Formula	Space group	experiment	Functional	Remark	Result
Cs₃KGaI₅	#1	-	DFT (PBEsol)	doubtful	reciprocal of the direction-averaged inverse hole effective mass 2.180 mₑ
RbAgMgCl₄	#107	-	r2SCAN meta-GGA	-	reciprocal of the direction-averaged inverse hole effective mass 2.675 mₑ
MgHfO₃ (magnesium hafnate)	#63	-	mBEEF	-	reciprocal of the direction-averaged inverse hole effective mass 0.898 mₑ
GaAlSb2	Pmm2	Al0.5Ga0.5Sb (alloy, F-43m): Knoop hardness = 335 kgf/mm² (polycrystal)	DFT (PBEsol)	-	reciprocal of the direction-averaged inverse hole effective mass 0.098 mₑ; arithmetic mean of the Voigt and Reuss shear moduli 30.27 GPa; Hill Young's modulus EH 76.29 GPa; Poisson's ratio (Voigt–Reuss–Hill average) 0.260; calculated Vickers hardness (empirical relation) 4.571 GPa
Zn₂Cd₃SeS₄	#8	-	r2SCAN meta-GGA	-	reciprocal of the direction-averaged inverse hole effective mass 0.366 mₑ
CaPbCdO₂Cl₂	#8	-	DFT (PBEsol)	doubtful	reciprocal of the direction-averaged inverse hole effective mass 0.956 mₑ
RbTlSe	R3m	-	DFT (PBEsol)	-	reciprocal of the direction-averaged inverse hole effective mass 0.847 mₑ; arithmetic mean of the Voigt and Reuss shear moduli 7.07 GPa; Hill Young's modulus EH 18.51 GPa; C11 22.59 GPa; C12 10.32 GPa
Ga₂AlIn₄P₇	#44	-	r2SCAN meta-GGA	-	reciprocal of the direction-averaged inverse hole effective mass 0.238 mₑ; maximum zone-centre vibrational frequency of the computational cell 432.1 cm-1; enthalpy of mixing ΔH_mix from the Imm2 end members Ga₂Al₅P₇ and Ga₂In₅P₇ -1.326 meV/atom
PbGe₄S₂Se₃	#160	-	r2SCAN meta-GGA	doubtful	reciprocal of the direction-averaged inverse hole effective mass 0.401 mₑ
Ge3Se4O2	P1	-	DFT-LDA	-	reciprocal of the direction-averaged inverse hole effective mass 1.133 mₑ
Ba₂BiSbO₂Te₃	#8	-	r2SCAN-L	doubtful	reciprocal of the direction-averaged inverse hole effective mass 0.321 mₑ
KTlAgTaSe4	I222	-	TM	-	reciprocal of the direction-averaged inverse hole effective mass 0.861 mₑ
SrCaO₄	#5	-	AM05	-	reciprocal of the direction-averaged inverse hole effective mass 1.496 mₑ
As₂S₂Se	#166	-	vdW-DF-cx	-	reciprocal of the direction-averaged inverse hole effective mass 0.236 mₑ
Mg₂ScAl₃O₈	#8	-	DFT (PBEsol)	doubtful	reciprocal of the direction-averaged inverse hole effective mass 1.650 mₑ
Cs₂PbS₂O₈	#166	-	r2SCAN meta-GGA	-	reciprocal of the direction-averaged inverse hole effective mass 2.859 mₑ; maximum zone-centre vibrational frequency of the computational cell 1158 cm-1
BeZnSn₂N₄	#82	-	DFT (PBEsol)	-	reciprocal of the direction-averaged inverse hole effective mass 0.217 mₑ; arithmetic mean of the Voigt and Reuss shear moduli 79.01 GPa; Hill Young's modulus EH 202.8 GPa; C11 210.1 GPa; C12 126.8 GPa
Cs₄KCuO₂Te	#123	-	DFT-LDA	doubtful	reciprocal of the direction-averaged inverse hole effective mass 2.039 mₑ
YHTeSe	#6	-	r2SCAN+D3(BJ)	-	reciprocal of the direction-averaged inverse hole effective mass 0.391 mₑ; maximum zone-centre vibrational frequency of the computational cell 2371 cm-1; enthalpy of mixing ΔH_mix from the P21/m end members YHSe₂ and YHTe₂ 24.43 meV/atom
Ga₄Al₂As₅Sb	#156	-	r2SCAN meta-GGA	-	reciprocal of the direction-averaged inverse hole effective mass 0.234 mₑ
LiTeO₃F	#12	-	DFT (PBEsol)	doubtful	reciprocal of the direction-averaged inverse hole effective mass 4.737 mₑ
YLiS₂	#10	-	DFT (PBEsol)	-	reciprocal of the direction-averaged inverse hole effective mass 0.600 mₑ
Al₂Ga₂PAsSb₂	#38	-	TM	doubtful: the cell isn't fully relaxed	reciprocal of the direction-averaged inverse hole effective mass 0.167 mₑ
Cd₂Sn₂AsP₃	#5	-	mBJ	-	reciprocal of the direction-averaged inverse hole effective mass 0.207 mₑ
CsRb₂Cl₃	#164	-	DFT-LDA	doubtful	reciprocal of the direction-averaged inverse hole effective mass 1.661 mₑ
Ba6Bi2SbBr3	C2/m	-	r2SCAN meta-GGA	doubtful	reciprocal of the direction-averaged inverse hole effective mass 0.633 mₑ
LiSrAs	P63/mmc	-	r2SCAN meta-GGA	-	reciprocal of the direction-averaged inverse hole effective mass 0.285 mₑ; median energy of optical excitations 3.980 eV
Ca₂SrTi₂O₇	#139	-	DFT (PBEsol)	-	reciprocal of the direction-averaged inverse hole effective mass 1.249 mₑ; arithmetic mean of the Voigt and Reuss shear moduli 95.69 GPa; Hill Young's modulus EH 239.9 GPa; C11 306.9 GPa; C12 78.75 GPa
Zn4SSeTe2	P3m1	-	DFT (PBEsol)	-	reciprocal of the direction-averaged inverse hole effective mass 0.221 mₑ; arithmetic mean of the Voigt and Reuss shear moduli 26.21 GPa; Hill Young's modulus EH 68.34 GPa; C11 94.24 GPa; C12 41.83 GPa
NaKAuAs	#40	-	DFT (PBEsol)	-	reciprocal of the direction-averaged inverse hole effective mass 0.639 mₑ; arithmetic mean of the Voigt and Reuss shear moduli 7.49 GPa; Hill Young's modulus EH 20.52 GPa; Poisson's ratio (Voigt–Reuss–Hill average) 0.370; polycrystalline longitudinal sound velocity 2.600 km s⁻¹
CaMg2ZnBi2N6	P1	-	vdW-DF3-opt1	doubtful: the gap is so narrow that the bands may be inverted	reciprocal of the direction-averaged inverse hole effective mass 0.962 mₑ
Bi₄SSe₅	#12	-	r2SCAN meta-GGA	doubtful	reciprocal of the direction-averaged inverse hole effective mass 0.614 mₑ